{"formula": "amorphous Ga-Zn oxide (Ga:Zn = 1:5)", "case": "O atom (bonded to 1 Ga and 3 Zn; 2.90 Å from the defect) at interstitial H (charge -1; as H on metal; nearest metals Zn at 1.7 Å, Zn at 2.0 Å, Zn at 2.2 Å, Zn at 3.0 Å and Ga at 3.2 Å)", "xc": "r²SCAN", "remark": "not checked against measurements; a learned potential made the glass; usually not the lowest form at this charge; without the cell's charged background, about 0.2 eV higher per unit of positive charge; with the core hole its sign may differ", "initial-state O 1s binding-energy shift (relative to its element's mean in the defect-free film) [eV]": 0.33, "initial-state O 1s binding-energy shift (relative to the same atom without the defect) [eV]": -0.15}
{"formula": "a shorted capacitor of polar (Pca21) Hf0.5Zr0.5O2 (001) on Ti-ended TiN(111) and under W(110)", "case": "8 cation planes thick, ordered alloy, rock-salt TiN and bcc W strained to fit the film, abrupt single-domain model, polarization counted from cubic fluorite, at the top electrode", "xc": "r²SCAN+rVV10", "remark": "this method missed its lab check; includes any change in the interface's bonding", "change in the electron barrier on polarization switching (pointing away from the electrode minus toward it) [eV]": -0.54, "change in the electron barrier on polarization switching (pointing away from the electrode minus toward it, scaled to a thick film) [eV]": -0.55, "effective screening length [Å]": -0.044}
{"formula": "(Be, Ge)-codoped w-AlN with Be on 4.17% and Ge on 4.17% of cation sites", "case": "stress-free, Al44Be2Ge2N48 SQS supercell, one configuration, monodomain", "xc": "r²SCAN+rVV10", "remark": "not checked against measurements", "piezoelectric constant e33 [C/m²]": 1.44, "piezoelectric constant e31 [C/m²]": -0.56, "piezoelectric constant e15 [C/m²]": -0.29, "piezoelectric constant e31,f of a clamped film [C/m²]": -0.96}
{"formula": "am-Ga2O3", "case": "O atom (bonded to 3 Ga; 3.59 Å from the defect) at an O vacancy (charge +2; the missing O was bonded to 3 Ga; nearest metals Ga at 1.8 Å, Ga at 2.2 Å, Ga at 2.4 Å, Ga at 2.4 Å and Ga at 3.2 Å)", "xc": "r²SCAN", "remark": "not checked against measurements; a learned potential made the glass; includes a lasting rearrangement of the glass; without the cell's charged background, about 0.2 eV higher per unit of positive charge; with the core hole its sign may differ", "initial-state O 1s binding-energy shift (relative to its element's mean in the defect-free film) [eV]": -0.42, "initial-state O 1s binding-energy shift (relative to the same atom without the defect) [eV]": -0.45}
{"formula": "β-Si3N4", "sg": "P63/m", "case": "C on N's site next to interstitial H, charge -1, spin 1/2, on the N site with 3 Si at a mean 1.74 Å, about Cs symmetry, nucleus: N with 3 Si at 1.71 to 1.74 Å, 1.74 Å from the atom with the most spin, mean of 2 alike, the higher in isotropic coupling's size of 2 such", "xc": "HSE06", "remark": "this charge is never the stable one", "net p spin on the atom (in its PAW sphere) [electrons]": 0.018}
{"formula": "scission of CH2OH* into HCHO* and H* on the (011) face of PtSi terminated by Si (axes b < a < c)", "xc": "rev-vdW-DF2", "remark": "not checked against measurements", "reaction energy (each species adsorbed separately) [eV]": -0.84}
{"formula": "elementary step *(CH3)3CNH2 → *(CH3)3CNH + *H on tetragonal-phase MoSi2(110) with mixed Mo/Si termination", "xc": "harmonic transition-state theory on optB88-vdW//rev-vdW-DF2", "remark": "the same calculation in rev-vdW-DF2 missed its lab check on barriers", "log10 of the forward rate constant in s⁻¹ (200 °C)": -0.4, "log10 of the forward rate constant in s⁻¹ (300 °C)": 1.9, "log10 of the forward rate constant in s⁻¹ (400 °C)": 3.5, "log10 of the backward rate constant in s⁻¹ (300 °C, per site at unit coverages)": 2.2, "log10 of the reaction probability per collision from the gas (300 °C)": -3.5}
{"formula": "the gas-phase reaction SiH3I → SiH3 + I", "xc": "a collision-limit estimate on PBE0-D3(BJ) with Lindemann falloff", "remark": "not checked against measurements", "log10 of an upper bound on the rate constant in s⁻¹ (300 °C, in 100 Pa of N2)": -13.9}
{"formula": "near-interface oxygen vacancy in a-HfO2/a-InGaZn4O7", "case": "at a depth of 2.7 Å in amorphous InGaZn4O7 from interface 1, with 1 Ga and 3 Zn nearest neighbors, EF = E_VBM of a-InGaZn4O7, relative to molecular O2", "xc": "r²SCAN", "remark": "one site in one model; not checked against measurements", "formation energy (charge +1) [eV]": 2.80, "formation energy (charge 0) [eV]": 4.07}
{"formula": "clean monoclinic HfO2(-111) surface", "case": "Mo atom (bonded to 6 C) of intact adsorbed Mo(CO)6, adsorbed at an areal density of 0.76/nm²", "xc": "r²SCAN ΔSCF on r²SCAN+rVV10 geometries", "remark": "not checked against measurements; less sure for a transition metal in a compound", "core-level Mo 3d5/2 binding-energy shift (relative to Mo bonded to 6 C in gaseous hexacarbonylmolybdenum) [eV]": -1.70, "initial-state part of the Mo 3d5/2 shift (relative to Mo bonded to 6 C in gaseous hexacarbonylmolybdenum) [eV]": -0.62, "final-state (screening) part of the Mo 3d5/2 shift (relative to Mo bonded to 6 C in gaseous hexacarbonylmolybdenum) [eV]": -1.08}
{"formula": "polar o-ZrO2 with 6.25% of the cations replaced by In and 1.56% of the O sites left vacant as compensation", "case": "(111) layer strained biaxially by +2%, random alloy modelled by a single Zr30In2O63 SQS, no domain walls, long axis as 1 and polarization direction as 3, fluorite taken as the nonpolar reference", "xc": "r²SCAN+rVV10", "remark": "not checked against measurements", "elastic constant C44 [GPa]": 75, "elastic constant C55 [GPa]": 55, "elastic constant C66 [GPa]": 93}
{"formula": "gas-phase dissociation BMeF2 → BF2 + CH3", "xc": "B2GP-PLYP-D3(BJ)//ωB97X-D3(BJ)", "remark": "not checked against measurements", "bond dissociation energy at 0 K [eV]": 4.59}